{"compound": "freestanding HfO₂ membrane with (100) faces and 6 cation layers, derived from the polar oIII polymorph (Pca2_1)", "system": "polar axis c, with 1 H2O taken up on each face per 25 Å² cell", "method": "one-shot HSE06 on r²SCAN+rVV10 orbitals and geometries", "remark": "the same calculation in r2SCAN+rVV10 missed its lab check; the bare film is only metastable", "energy change from the bare film (per H2O taken up, negative if favorable) [eV]": -1.748}
{"compound": "a free-standing (110) film of 6 cation layers cut from tetragonal (P42/nmc) ZrO2", "system": "indexed on a 3.6 × 3.6 × 5.2 Å cell, with 1 × (O replaced by 2 Cl) on each face per 26 Å² cell", "method": "r²SCAN+rVV10", "remark": "not checked against measurements; the bare film is only metastable; it may have no barrier to the lower form; only metastable", "energy change from the bare film (per O replaced by 2 Cl, taking up HCl and giving off H2O, negative if favorable) [eV]": -1.535, "change in ionisation energy from the bare film (from the bulk band edge, mean of both faces) [eV]": 0.92}
{"compound": "freestanding Hf₀.₅Zr₀.₅O₂ membrane with (101) faces and 8 cation layers, derived from the polar oIII polymorph (Pca2_1)", "system": "polar axis c, Hf and Zr in alternate planes, with 1 HCl taken up on each face per 37 Å² cell", "method": "PBEsol on r²SCAN+rVV10 geometries", "remark": "not checked against measurements; includes the effect of the field from its faces' net charge; the bare film is only metastable; it may have no barrier to the lower form; only metastable", "energy change from the bare film (per HCl taken up, negative if favorable) [eV]": -2.530}